LAK on r2SCAN geometries run on amorphous InGaZnO4 generated with a cooling rate of 3 K/ps, Zn atom (bonded to 4 O; 2.80 Å from the defect) at an O vacancy (charge +2; the missing O was bonded to 3 In; nearest metals In at 2.2 Å, In at 2.3 Å, In at 2.4 Å, Zn at 2.8 Å and Ga at 3.4 Å) (remark: such values missed their lab check; a learned potential made the glass; includes a lasting rearrangement of the glass) finished: quadrupole coupling C_Q of ⁶⁷Zn = 19.2 MHz